{"compound": "Zr2AlC MAX phase", "space_group": "P63/mmc", "method": "HSE06", "electronic density of states near the Fermi level (within about 0.2 eV) [states/eV per atom]": 0.246, "Hill shear modulus [GPa]": 103.8, "Young's modulus (Voigt–Reuss–Hill average) [GPa]": 247.9, "elastic stiffness constant C11 [GPa]": 286.7, "elastic stiffness constant C12 [GPa]": 68.21, "elastic stiffness constant C13 [GPa]": 64.99}
{"compound": "V2GaC", "space_group": "P63/mmc", "system": "-1% biaxial strain in the (0001) plane", "method": "WC", "electronic density of states near the Fermi level (within about 0.2 eV) [states/eV per atom]": 0.571}
{"compound": "Co4NiPt4Cu", "space_group": "Cm", "system": "at 6 GPa", "method": "MVS", "electronic density of states near the Fermi level (within about 0.2 eV) [states/eV per atom]": 0.823, "spin polarization P close to the Fermi level [%]": -66.83, "maximum local spin moment [μ_B]": 2.086}
{"compound": "IrRhSn4", "space_group": "P4/mmm, no. 123", "method": "HSE06", "electronic density of states near the Fermi level (within about 0.2 eV) [states/eV per atom]": 0.286}
{"compound": "Ag3Bi2", "space_group": "C2/m, no. 12", "system": "in the unit cell of Ag3In2", "method": "r2SCAN+SOC", "electronic density of states near the Fermi level (within about 0.2 eV) [states/eV per atom]": 0.409}
{"compound": "SrTiH4", "space_group": "R-3m, no. 166", "system": "pressurized to 4 GPa", "method": "PBEsol", "electronic density of states near the Fermi level (within about 0.2 eV) [states/eV per atom]": 0.339}
{"compound": "TiPtNiCd", "space_group": "I-4m2, no. 119", "method": "BEEF-vdW", "electronic density of states near the Fermi level (within about 0.2 eV) [states/eV per atom]": 0.786, "avg. Fermi velocity v_F [10⁵ m/s]": 1.694}
{"compound": "HfTiVTe6", "space_group": "P3m1, no. 156", "method": "TM", "electronic density of states near the Fermi level (within about 0.2 eV) [states/eV per atom]": 0.551, "spin polarization P close to the Fermi level [%]": 42.77, "maximum local spin moment [μ_B]": 1.470}